First-principles data

c-silicon, Ru interstitial, charge -1, spin 1/2, about D2d symmetry, nucleus: Si with 4 Si at 2.35 to 2.38 Å and 1 Ru at 2.68 Å, 2.68 Å from the atom with the most spin, mean of 2 alike by HSE06 (remark: the isotropic part lacks core polarization) -> isotropic ²⁹Si hyperfine coupling a -6.59 MHz, axial ²⁹Si hyperfine coupling b (A∥ = a + 2b) -0.26 MHz